We ran r2SCAN ΔSCF on an O atom (neighbours Ga at 1.80 Å (which has 4 O), Zn at 1.95 Å (5 O), Ga at 2.10 Å (6 O); 2.88 Å from the defect) at interstitial H (charge -1; as H on metal; nearest metals In at 1.9 Å, In at 2.0 Å, Ga at 2.8 Å, Ga at 3.0 Å and In at 3.5 Å) in a-InGaZnO (In:Ga:Zn = 3:2:1) (remark: not checked against measurements; a learned potential made the glass; the structure isn't a minimum in HSE06; usually not the lowest form at this charge; without the cell's charged background, about 0.2 eV higher per unit of positive charge) and found that its oxygen 1s core-level binding energy minus its mean value in the film without defects is 0.02 eV. We ran CCSD(T)//ωB97X-D3(BJ) on the gas-phase insertion reaction of SiCl2 with MoO2Cl2 giving MoO2(SiCl3)Cl (remark: the same calculation in ωB97M-V missed its lab check on transition metals' reaction enthalpies; a species has a lower, rearranged form) and found that its ΔH_rxn at 298 K is -116.6 kJ mol⁻¹. When Sc(CH3C(CH2)CH3)Cp2 adsorbed on Al/Sc-terminated Al3Sc(111) is calculated with optB88-vdW//rev-vdW-DF2 (remark: the same calculation in rev-vdW-DF2 missed its lab check; some starts fell apart, so it may be short-lived), the E_form (ref. Sc(s), CH4(g), H2(g)) is 11.00 eV. When Hf0.5Zr0.5O2 with the antipolar Pbca structure (ε_xx = ε_yy = 0% referred to the polar phase's (001) plane, this phase's own lowest-energy orientation, one SQS realization, Hf16Zr16O64) is calculated with r2SCAN+rVV10, the volume per cation site is 33.19 Å³ and the mean in-plane stress (tensile positive) is -0.6 GPa. When gaseous Rh(chd) (name: (1,3-cyclohexadiene)rhodium) is calculated with binary-encounter-Bethe (BEB) theory on Hartree-Fock orbitals with an ωB97M-V threshold (remark: not checked against measurements; Hartree-Fock's electronic state may differ from DFT's), the electron-impact TICS at 50 eV is 19.8 Å², the electron-impact TICS at 70 eV is 20.7 Å², the electron-impact TICS at 100 eV is 20.2 Å², the electron-impact TICS at 200 eV is 16.1 Å², the electron-impact TICS at 500 eV is 9.53 Å² and the electron-impact TICS at 1000 eV is 5.80 Å². When the reaction C3H9Si* + H2 → C3H10Si + H* at a full inhibitor layer of (diethylamino)trimethylsilane (bound by SiMe3(NEt2) + H* → SiC3H9* + C4H11N; 0.7 per nm²) on methylated a-SiO2 (SiOCH model) with 2.8 Si-CH3 and 1.4 OH per nm² (in-plane cell area 1.45 nm²) is calculated with ωB97M-V//r2SCAN+rVV10 (remark: r2SCAN+rVV10 missed its lab check on layers' densities and losses; one patch of a glass that a learned potential made; the slab may have a lower form), the surface reaction barrier starting from the adsorbed state is 2.76 eV, the apparent barrier (transition state vs. separated reactants) is 2.67 eV, the reaction energy from the separated reactants to the adsorbed products is 0.88 eV, the reaction energy from the separated reactants to the separated products is 1.37 eV and the by-product desorption energy is 0.50 eV. When the reaction Ru(EtCp)2(g) + 37/2 O2(g) → Ru(s) + 14 CO2(g) + 9 H2O(g) is calculated with ωB97M(2) with measured sublimation enthalpies (remark: the same calculation in ωB97M-V missed its lab check), the reaction enthalpy at 298 K is -78.83 eV. We ran PBEsol with a finer k-mesh on r2SCAN+rVV10 geometries on a shorted capacitor of wurtzite Al0.67Sc0.33N (0001) between Ti-ended TiN(111) electrodes (12 cation planes thick, ordered alloy with zigzag chains of the rarer cation, rock-salt TiN strained to fit the film, abrupt single-domain model) (remark: the same calculation in HSE06 missed its lab check; the electrode is strained by up to 5.6%) and found that its Φ_n (P pointing away from the interface) is 0.50 eV, its electron injection barrier at the electrode to which the polarization points is 1.48 eV, its hole barrier Φ_h at the interface with negative bound polarization charge is 2.38 eV and its hole barrier Φ_h at the interface with positive bound polarization charge is 1.41 eV. We ran PBEsol on wurtzite AlN alloyed with Zn and Si at 8.33% and 8.33% of the cation sites, respectively (Al40Zn4Si4N48 SQS (one configuration), (0001) film strained biaxially by 0%, homogeneous +P to -P or reverse switching through the layered hexagonal structure) (remark: not checked against measurements) and found that its polarization switching barrier is 415.5 meV per formula unit, its energy of the switched state relative to the initial state, with the dopant sites unchanged is 0.6 meV per formula unit and its P_s = ΔP/2 along the c axis is 135.5 μC/cm2. When the polar Pca2₁ phase of Hf0.5Zr0.5O2 with 12.5 cat.% Lu and 12.5 cat.% Ta (stress-free, Hf12Zr12Lu4Ta4O64 SQS supercell, one configuration) is calculated with PBEsol, the average clamped static dielectric constant is 24.8, the static relative permittivity ε_r along the long axis a at constant strain is 22.0, the strain-clamped static dielectric constant ε_bb is 27.6 and the static dielectric constant along the polar c axis at fixed strain is 24.8. When tricarbonyl(2,3-dimethylbutadiene)ruthenium adsorbed on clean (110) surface of tungsten (cell footprint 1.13 nm², gas pressure set to 10 Pa) is calculated with transition-state theory on r2SCAN+rVV10, the common logarithm of the fraction of sites occupied by the intact molecule at equilibrium at 250 °C, disregarding reactions is 0.0. When the etch step (*Ge)2GeCl2 + HCl(g) → (*Ge)GeCl3 + *GeH (HCl breaking the Ge-Ge back bond; once the site has reacted with 1 Cl2) on Ge(100)-(2×1) slab fully Cl-capped at the dimers, one Cl per dimer atom (1.28 nm² slab cell) is calculated with r2SCAN+rVV10 (remark: not checked against measurements; includes the strain of a crowded layer), the adsorption energy of the unreacted molecule (negative = exothermic) is -0.15 eV and the energy change from the separated reactants to the product is -0.58 eV. When an O atom (of a hydroxyl; neighbours Ga at 1.90 Å (which has 4 O), In at 2.29 Å (5 O); H at 0.985 Å; 0.98 Å from the defect) at interstitial H (charge +1; as a hydroxyl; nearest metals Ga at 2.4 Å, Zn at 2.5 Å, In at 2.7 Å, Ga at 2.8 Å and In at 3.1 Å) in amorphous InGaZnO4 is calculated with HSE06 on r2SCAN geometries (remark: such values missed their lab check; a learned potential made the glass), the nuclear quadrupole coupling constant C_Q of ¹⁷O is 6.28 MHz and the η_Q is 0.49. When an O atom (bonded to 3 Ga at 1.85 to 2.00 Å) (the higher in coupling of 2 such) in a-Ga2O3 (undefected host, quenched structure no. 3) is calculated with r2SCAN with semicore states (remark: such values missed their lab check; a learned potential made the glass), the nuclear quadrupole coupling constant C_Q of ¹⁷O is 5.97 MHz. We ran r2SCAN+rVV10//rev-vdW-DF2 on AlCl(ads) on Ir(111) (slab cell with a surface area of 1.03 nm²) (remark: not checked against measurements; lies above a mixture of thinner and denser layers in rev-vdW-DF2) and found that its integral adsorption energy per adsorbate at 2.9 nm⁻² (negative if bound) is -4.23 eV, its integral adsorption energy per adsorbate at 3.9 nm⁻² (negative if bound) is -4.28 eV, its integral adsorption energy per adsorbate at 4.8 nm⁻² (negative if bound) is -4.27 eV and its integral adsorption energy per adsorbate at 6.8 nm⁻² (negative if bound) is -4.33 eV. We ran r2SCAN+rVV10 on HF/β-Si3N4(0001) (adsorbed amount 5.3 nm⁻², surface groups before adsorption: 6.0 F/nm² and 6.0 NH/nm²) (1.50 nm² slab cell) (remark: a rebuilt layer, which a real surface needn't reach; from a provisional projection) and found that its ⟨ICOHP⟩ of intact Si–N back bonds, before modification, surface Si sites taking up 1 added F is -8.06 eV and its ICOHP_avg,after of retained Si–N back bonds for surface Si coordinated by 1 added F is -8.37 eV. We ran r2SCAN+rVV10 on the etch step (*Ge)2SiF2 + H(g) → (*Ge)SiHF2 + *Ge• (H• breaking the Si-Ge back bond, from the Si side; once the site has reacted with 1 F2) on (100)-(2×1) Si0.5Ge0.5 with one F on each dimer atom (one Si at the site coordinated before the step to F at 1.58 and 1.59 Å and Ge at 2.37 and 2.37 Å, 1.22 nm² simulation cell) (remark: this method missed its lab check on barriers; no saddle was found; one random arrangement of the alloy; semilocal DFT tends to lower or remove radicals' barriers) and found that its E_a from the initial state of the path is 0.00 eV. When a wurtzite Al0.67Sc0.33N(0001) film sandwiched between two Pt(111) electrodes under short-circuit boundary conditions (8 cation planes thick, ordered alloy with zigzag chains of the rarer cation, fcc Pt strained to fit the film, abrupt single-domain model, with Si in place of all the outermost cations at its top interface, polarized away from the top interface) is calculated with PBEsol on r2SCAN+rVV10 geometries (remark: not checked against measurements), the top-interface n-type SBH change from its stoichiometric value is -0.12 eV. We ran PBEsol ΔSCF on r2SCAN+rVV10 geometries on an N atom (bonded to O, and to 3 Rh of the surface) of intact adsorbed NO on bare Rh(111) (coverage 1.01 per nm²) and found that its N 1s core-level binding energy (CLBE, Fermi-level reference, aligned to one measured peak) is 400.54 eV. When gaseous FNO (name: nitrosyl fluoride) is calculated with ωB97M-V without VV10//ωB97X-D3(BJ), the electric dipole moment is 1.47 D. When the gas-phase dissociation PhOMe → C7H7O (SMILES [CH2]Oc1ccccc1) + H (parent molecule: anisole) is calculated with CCSD(T)//ωB97X-D3(BJ) (remark: not checked against measurements), the dissociation energy at 0 K is 4.15 eV. We ran r2SCAN+rVV10 on the reaction Zn* + 2 F* + SiCl4(g) → Zn vacancy + ZnFCl(g) + SiFCl3(g) at a top Zn atom (originally bonded to 4 F and 1 O) on fluorinated (10-10) facet of wurtzite-phase ZnO carrying 11.9 F per square nanometre (1.34 nm² slab cell) (remark: this method missed its lab check on which materials etch; the surface is metastable, as it has a lower form) and found that its overall reaction energy, normalized per atom removed is 1.55 eV. When a Cr-on-Ca substitution in fluorite CaF2 is calculated with r2SCAN (remark: this charge state isn't settled), the Cr–F nearest-neighbour bond length for charge +3 is 1.82 Å, the distance of the Cr atom from the lattice site, charge +3 is 0.28 Å, the Cr–F nearest-neighbour bond length for charge +2 is 1.85 Å, the distance of the Cr atom from the lattice site, charge +2 is 0.25 Å, the Cr–F nearest-neighbour bond length for charge +1 is 1.97 Å and the distance of the Cr atom from the lattice site, charge +1 is 0.00 Å. When single Pt atom on freestanding monolayer 1H-MoS2 with one Mo and its six coordinating S atoms removed is calculated with r2SCAN+rVV10 (remark: not checked against measurements; the empty opening is metastable; the atom falls into the opening, which then holds it; leaving the opening costs more), the penetration barrier through the sheet from the landing site is 0.00 eV. When the removal of one surface atom as H2O(g) on HCl-treated bixbyite In2O3(111) (bare before treatment, 6.8 HCl/nm² adsorbed) (1.78 nm² slab cell) is calculated with HSE06//r2SCAN+rVV10 (remark: not checked against measurements; a rebuilt layer, which a real surface needn't reach; an upper bound), the removal energy of the most easily removed site found, with surface species providing any ligands is 0.52 eV. When an O atom (bonded to 1 In, 1 Ga and 1 Zn; to 1 In, 1 Ga and 2 Zn without the defect; 1.99 Å from the defect) at interstitial H (charge -1; as a hydroxyl; nearest metals Zn at 2.5 Å, In at 2.5 Å, Zn at 2.6 Å, Zn at 2.6 Å and In at 2.7 Å) in a-InGaZnO (In:Ga:Zn = 1:1:4) is calculated with r2SCAN (remark: not checked against measurements; a learned potential made the glass; it may ionize in a larger cell; metals trap two of the electrons, and in HSE06 such forms are almost never as stable as charge +1; includes a lasting rearrangement of the glass; without the cell's charged background, about 0.2 eV higher per unit of positive charge; with the core hole its sign may differ), the initial-state O 1s core-level binding energy shift relative to the O average in the defect-free film is 0.21 eV and the initial-state ΔBE(O 1s) vs. the same atom without the defect is 0.24 eV. When Mo(CO)6 adsorbed on a full inhibitor layer of acetylacetone (enol) (bound by Hacac → C5H7O2* + ½ H2; 3.3 per nm²), less one molecule per cell, on bare Mo(110) (1.54 nm² cell) is calculated with r2SCAN+rVV10, the nearest-neighbour distance from the molecule's O to surface Mo is 3.27 Å, the height of the precursor Mo atom above the topmost heavy atom of the undisturbed layer is 2.9 Å and the net Bader charge of the adsorbed molecule is -0.05 e. We ran PBE0-D3(BJ)//ωB97X-D3(BJ) on TiF3⁺ formation from gas-phase TiF4 (e⁻ + TiF4 → TiF3⁺ + F + 2e⁻) (remark: not checked against measurements) and found that its thermodynamic threshold (T = 0 K) is 14.96 eV. When Te-doped 3C-SiC (F-43m) with 6.25% of the C sites substituted (3.0×10²¹ cm⁻³) (neutral dopants in a periodic supercell, undoped r2SCAN lattice parameters, without SOC) is calculated with HSE06 on r2SCAN geometries (remark: not checked against measurements), the mean energy of the Te p level in the valence band (above the valence band edge) is -0.69 eV, the bottom of the Te p level in the valence band (above the valence band edge) is -0.81 eV, the top of the Te p level in the valence band (above the valence band edge) is -0.52 eV, the filling of the Te p level in the valence band is 100 % and the share on Te of the Te p level in the valence band is 29 %. When the reaction Ti* + 4 F* + 3 Sn(acac)2(g) → Ti vacancy + TiF(acac)3(g) + 3 SnF(acac)(g) at a top Ti atom (originally bonded to 4 O and 2 F) on fluorinated anatase TiO2(101) at 10.3 F/nm² (1.16 nm² slab cell) is calculated with RPBE//r2SCAN+rVV10 (remark: r2SCAN+rVV10 missed its lab check on which materials etch), the overall reaction energy, normalized per atom removed is 1.48 eV. We ran PBEsol on the monoclinic polymorph of HfO2 (space group P21/c) (epitaxial constraint: polar phase (111), biaxial strain -3%, orientation chosen by lowest energy for this phase) (remark: not checked against measurements; the monoclinic phase is strongly distorted) and found that its average clamped static dielectric constant is 19.7, its strain-clamped static permittivity along the film normal, long axis at ~55° and twofold axis at ~55° to the normal, normal within its acute angle is 19.2, its ⟨ε_∞⟩ is 4.94, its smallest principal component of the clamped static dielectric tensor is 15.1, its middle principal static relative permittivity at fixed strain is 19.2 and its highest principal static relative permittivity at constant strain is 24.7. We ran RPBE on W on Au's site in Au (Fm-3m) (remark: the same calculation in PBEsol missed its lab check) and found that its principal value of the isotropic elastic dipole tensor, P (positive = expansive) is -1.4 eV.